Crystal	System	Method	Remark	Result
SiO2(101) (α-cristobalite, single SiOH: 4.9 nm⁻²)	C atom (in CH3O3Zn; bonded to 3 H and O) of the adsorbed product of the step O-ZnMe* + O3 → O-Zn(OOOMe)* (earlier: ZnMe2 binds at O-H and loses Me as CH4), adsorbate coverage of 0.61 per nm²	r2SCAN ΔSCF on r2SCAN+rVV10 geometries	not checked against measurements; the product may have lower forms	core-level C 1s binding-energy shift (relative to C bonded to 3 H and Zn in gaseous ZnMe2) 2.92 eV; initial-state part of the C 1s shift (relative to C bonded to 3 H and Zn in gaseous ZnMe2) 2.95 eV; final-state (screening) part of the C 1s shift (relative to C bonded to 3 H and Zn in gaseous ZnMe2) -0.03 eV
clean monoclinic HfO2(-111) surface	C atom (in C6H4N3; bonded to H and 2 C; one of 4 alike) of reacted benzotriazole (split into C6H4N3 (on Hf) and H (on O)), adsorbate coverage of 0.76 per nm²	r2SCAN ΔSCF on r2SCAN+rVV10 geometries	not checked against measurements; other products may be lower	core-level C 1s binding-energy shift (relative to C bonded to H and 2 C in gaseous benzotriazole, a mean over 4 such atoms) -0.85 eV; initial-state part of the C 1s shift (relative to C bonded to H and 2 C in gaseous benzotriazole, a mean over 4 such atoms) 0.21 eV; final-state (screening) part of the C 1s shift (relative to C bonded to H and 2 C in gaseous benzotriazole, a mean over 4 such atoms) -1.06 eV